DFT results

At the DFT (PBEsol) level, BaSr2Ag3O6 (C2/m) (remark: doubtful: it relaxed to a cell whose proportions differ from the given one's by over 8%) shows a bulk modulus of 102 GPa.